Simulation summary

| Formula | Space group | System | Method | Atomic volume [Å^3/atom] |
|---|---|---|---|---|
| monoclinic Ta2W2S5Se3 | Cm | under biaxial strain of +3% in the (100) plane | optB88-vdW | 21.4 |
| monoclinic zirconium disulfide | P21/c | - | DFT-PBEsol | 19.8 |
| orthorhombic calcium iodide | Pnnm | - | PBEsol+D3(BJ) | 37.6 |
| orthorhombic TaNbN2 | Pmm2 | under biaxial strain of -1% in the (010) plane | PET-OMat-S (machine-learned potential) | 10.9 |
| trigonal Sn4GeS5Se5 | P3m1 | - | PBE+D3(BJ) | 23.3 |
| rhombohedral In4AlP5 | R3m | under biaxial strain of +2.4% in the (10-10) plane | DFT-PBE | 26.0 |
| trigonal Al3NAs2 | P3m1 | - | MACE-MPA-0 (machine-learned potential) | 18.5 |
| monoclinic SnGeSi4N8 | Pm | uniaxially strained by -2.4% along [100] | DFT-PBE | 11.7 |
| trigonal B2NSb | P3m1 | - | DFT-r2SCAN | 12.1 |
| ScAlN2 | P4/mmm | -0.8% biaxial strain in the (100) plane | r²SCAN+D3(BJ) | 9.8 |
| Ba3HfTi2O9 | Pmm2 | +1.6% biaxial strain in the (001) plane | MACE-MPA-0 (machine-learned potential) | 14.2 |
| trigonal TiTaNbC3 | P-3m1 | P-3m1 atomic arrangement with 33% mixed pairs | rev-vdW-DF2 | 10.9 |